Within MACE-MPA-0+D3(BJ) (machine-learned potential), AsCuIn2S2 [I-4m2] is found to have a bulk modulus B0 of 66 GPa. Ge-site Bi (BiGe) in Ag2BeGeS4 [I-4] (1 in 4) was studied in DD-r²SCANH, where its computed maximum bandgap in the neighbourhood of the Fermi energy equals 1.319 eV, its computed highest occupied to lowest unoccupied eigenvalue gap equals 0.955 eV, its net spin magnetic moment per cell equals 1 μB and its highest spin moment of any atom equals 0.148 μB. A neutral Ga vacancy (site 3 of 4) in InGa4AlSb6 [Pm] (24-atom cell, from the pure elements) was studied in vdW-DF (remark: doubtful: it includes the strain energy of another functional's geometry), where its formation energy equals 1.35 eV. Within r²SCAN+SOC, a neutral missing Nb atom (VNb) in Mo6NbW [P4/mmm] (32-atom cell) is found to have a density of states N(E) averaged over approximately EF ± 0.4 eV of 0.572 states/eV per atom. Ba-site Ta (TaBa) in Ruddlesden-Popper Ba2O4Zr (1 in 10) was studied in DFT-HSE06 (remark: doubtful: it includes the strain energy of another functional's geometry), where its energy of substitution equals 6.55 eV. ordered Ta0.2Nb0.8C [R-3m] was studied in DFT-r2SCAN, where its density of states N(E) averaged over approximately EF ± 0.4 eV equals 0.344 states/eV per atom. The (0 1 0) surface of CaGaLiN2 [P21/c] (13.8 Å film) was studied in PBEsol+D3, where its valence band maximum below the vacuum level equals 3.77 eV. Pt substituting for Pd in TiPdTe4 [P-3m1] (1 in 4) was studied in rVV10, where its density of states N(E) averaged over approximately EF ± 0.4 eV equals 0.674 states/eV per atom.